Computed values

rev-vdW-DF2 gives the reaction N2O* → N2* + O* on Ru(0001) precovered with 1.9 chd per nm² (1.59 nm² cell, chd: 1,3-cyclohexadiene) (remark: this method missed its lab check on clean surfaces' barriers; the clean surface's value is doubtful; the clean surface's cell may differ in width) a difference in gas-referenced transition-state energy between the covered and clean surfaces (covered − clean) of -0.19 eV.
r2SCAN+rVV10//rev-vdW-DF2 gives the reaction Mo((CH3)3CN)2(N(CH3)2)2* → Mo((CH3)3CN)2(CH3NCH2)(N(CH3)2)* + H* on Mo(321) precovered with 7.8 H per nm² (1.67 nm² of surface per periodic cell) (remark: the same calculation in rev-vdW-DF2 missed its lab check on clean surfaces' barriers; the clean surface's value is doubtful) a difference in gas-referenced transition-state energy between the covered and clean surfaces (covered − clean) of 0.87 eV.
rev-vdW-DF2 gives the reaction H2* → 2 H* on Rh(111) precovered with 1.9 hfac per nm² (1.57 nm² cell, hfac: hexafluoroacetylacetonate) (remark: this method missed its lab check on clean surfaces' barriers; the clean surface's cell may differ in width) a difference in gas-referenced transition-state energy between the covered and clean surfaces (covered − clean) of 0.05 eV.
RPBE//rev-vdW-DF2 gives H2* → 2 H* on hfac-precovered Ir(211) (2.2 hfac nm⁻²) (1.82 nm² cell, hfac: hexafluoroacetylacetonate) (remark: the saddle is mainly another motion than the bond's breaking; the clean surface's value is doubtful; the clean surface's cell may differ in width) a difference in gas-referenced transition-state energy between the covered and clean surfaces (covered − clean) of 0.00 eV.